cubic ScGa3N4 (Pm-3m, #221), +1.5% biaxial strain in the (110) plane, other dimensions held
functional: SevenNet-l3i5 (machine-learned potential)
remark: without LO-TO splitting
highest zone-center phonon frequency: 528 cm-1

TiSnS4, isolated sheet, +3% uniaxial strain along a shortest lattice vector, other dimensions held
functional: GGA-PBEsol
ionization energy: 6.54 eV

orthorhombic TiTaSiGe (Pmm2, #25), +0.8% biaxial strain in the (010) plane
functional: GGA-PBE
computed band gap: 0.00 eV

O1-NiO2
functional: PBE+D3(BJ)
computed band gap: 0.84 eV

trigonal Ir2NiGe2Si (P3m1, #156)
functional: MACE-MPA-0 (machine-learned potential)
volume: 14.8 Å³/atom

Cs3Co2F9 (P63/mmc)
functional: PBE+U
net magnetic moment: 0.57 μB/atom

Sc2Sb2Se3Te3 (Cm)
functional: PBE+D3(BJ)
mean distance from the Sc site to its 6 nearest neighbours: 2.863 Å

trigonal HfMoN2 (P-3m1, #164), -1.6% biaxial strain in the (10-10) plane
functional: GGA-PBE
remark: doubtful: the k-mesh, or the interpolation on it, may be too coarse
density of states within about 0.2 eV of the Fermi level: 0.295 states/eV per atom
mean Fermi velocity: 3.368 10⁵ m/s

orthorhombic HfTi2VO8 (Cmmm, #65), +1.6% biaxial strain in the (010) plane
functional: DFT-LDA
remark: doubtful
energy relative to the unstrained cell: 10.08 meV/atom

trigonal GaAl2N3 (P3m1, #156), -3% biaxial strain in the (0001) plane
functional: GLLB-SC
mean electron effective mass: 0.33 m_e

cubic SrSnTi2O6 (Fm-3m, #225)
functional: GGA-PBE
Poisson's ratio (Hill average): 0.265
longitudinal speed of sound in a polycrystal: 7.490 km/s
transverse speed of sound in a polycrystal: 4.237 km/s
elastic Debye temperature: 608.0 K

BaSnTi2O6 (Pmm2)
functional: GGA-PBE
computed smallest direct gap: 2.207 eV

NbWSe3S, isolated sheet, +3.2% biaxial strain in its plane
functional: GGA-PBE
work function: 5.53 eV

monoclinic SiC (C2/c, #15)
functional: PW91
remark: doubtful: it includes the strain energy of another functional's geometry
formation energy: 0.45 eV/atom
measured: SiC (phase not stated): formation enthalpy -62.76 kJ/mol (298 K)

InGaSe2, isolated sheet
functional: GGA-PBEsol
remark: doubtful
ionization energy: 5.88 eV

ZrSnS4, sheet, +0.5% biaxial strain in its plane
functional: GGA-PBE
hole mass (harmonic mean over directions): 0.349 m_e
energy relative to the unstrained cell: 0.458 meV/atom
mean in-plane stress, positive in tension: 0.389 N/m